Calculated properties

gaseous B2(OH)4, name: tetrahydroxydiboron by ωB97X-D3(BJ) -> Hirshfeld partial charge of each OH moiety -0.09 e, per-atom B Hirshfeld charge 0.18 e